Calculated properties

Mn4SnP10 (R3m) by PBE => net moment 0.92 μB/atom
Ni7Fe (Cmmm, no. 65), +1.2% [001] uniaxial strain by PBEsol => net moment 0.86 μB/atom
Ge4SSe3 (Pm) by vdW-DF-cx => mean electron mass 0.21 m_e
HgGeO3 (R32, no. 155) by PBE+D3 => energy of formation -0.94 eV/atom
SnSSe (P3m1, no. 156), in the GeSSe lattice by PBE+D3(BJ) (remark: doubtful) => elastic constant C11 184.2 GPa
SnGaCo (I4mm, no. 107) by PET-OMat-S (machine-learned potential) (remark: without LO-TO splitting) => top optical phonon 182 cm-1
Hf3PtS8 (P2/m) by PBE+D3(BJ) => volume 20.8 Å³/atom
BaPd2Sb2 (P4/mmm) by PET-OMat-S (machine-learned potential) => elastic constant C44 23.22 GPa, Poisson's ratio (Hill average) 0.307, longitudinal speed of sound in a polycrystal 3.432 km/s, transverse speed of sound in a polycrystal 1.810 km/s, elastic Debye temperature 203.5 K
ordered GaTe0.5Se0.5 (P-6m2, no. 187) by PBE+D3(BJ) => lowest optical phonon at the zone centre (negative if imaginary) 22.34 cm⁻¹
MoHfN2 (P-6m2, no. 187), +0.75% biaxial strain parallel to (0001) by BLYP => density of states within about 0.2 eV of the Fermi level 0.644 states/eV per atom, mean Fermi velocity 2.852 10⁵ m/s
HfSiSe (P4/nmm) by PBEsol => lowest optical phonon at the zone centre (negative if imaginary) 96.42 cm⁻¹
Cu (Fm-3m) by optB86b-vdW => transverse speed of sound in a polycrystal 2.433 km/s, elastic Debye temperature 358.4 K; vs lab value: transverse speed of sound = 2.27 km/s (approximate), Debye temperature = 343 K (low-temperature value)
ordered GaP0.25As0.75 (I-42m, no. 121) by PBE => energy of formation -0.36 eV/atom
ZrSi4C5 (I-4) by HSE06@PBE => calculated smallest direct gap 2.734 eV
MnCo3La2Si4 (P-4m2, no. 115) by PBE => largest spin moment on one atom 0.720 μB
TiO2(B), +3% biaxial strain parallel to (001) by HSE03 => calculated band gap 4.01 eV; vs lab value: TiO2 (TiO2 (B), C2/m): band gap = 3.0 eV (n-type)